DFT results

GeSi2 (#156), uniaxial strain ε = +2% along [0001]; PW91; CBM effective mass 0.29 m₀
cubic strontium fluoride (#225), at a pressure of 2 GPa; PBE+D4 (remark: without LO-TO splitting); highest phonon wavenumber at q = 0 (without LO–TO splitting) 291 cm^-1 [experimental value: SrF2 (fluorite, Fm-3m) at ambient pressure: highest zone-centre phonon = 383 cm⁻¹ (300 K)]
Co2PtMn (#47); LAK (remark: not the ground state; doubtful: it includes the strain energy of another functional's geometry); ΔH_f 0.1 eV/atom
cotunnite (lead chloride) (#62); DFT (PBEsol); calculated VBM–CBM gap 3.7 eV [experimental value: band gap = 4.86 eV (orthorhombic, 5 K, from n=1 and n=2 excitons, assumed hydrogenic, exciton series)]
CoPdNi (#156), under biaxial strain of -3% in the (11-20) plane, other dimensions fixed; SevenNet-0 (machine-learned potential); E_strain 36.06 meV per atom; average of the two in-plane principal stresses (tension taken as positive) -16.54 GPa
Cu2CdSn (#187); PW91; calculated VBM–CBM gap 0.0 eV
ordered Zr0.5Ti0.5O2 (#11), at a pressure of 9 GPa; DFT-LDA; CBM effective mass 1.45 m₀
ordered CsSnCl1.5Br1.5 (#99), +1.6% isotropic strain within the (110) plane; DFT-LDA; hole effective mass m_h* harmonically averaged over directions 0.210 m₀
ordered Ge0.2Si0.8C (#82); HSE06@PBE; calculated VBM–CBM gap 2.4 eV
PdCo5 (#187), +1.2% isotropic strain within the (11-20) plane; PET-OMat-S (machine-learned potential); cell volume per atom 12 Å³/atom
SrCd2As2 (P-3m1), -1.2% biaxial strain in the (0001) plane; PET-MAD-S 1.6 (machine-learned potential); wavenumber of the lowest-lying optical phonon at the Brillouin zone centre (negative if imaginary) 63.17 cm^-1
manganese dioxide (#58), uniaxial strain ε = +3% along [001]; DFT (PBE); calculated VBM–CBM gap 0.0 eV [experimental value: unstrained MnO2 (β, P42/mnm): band gap = 0.26 eV]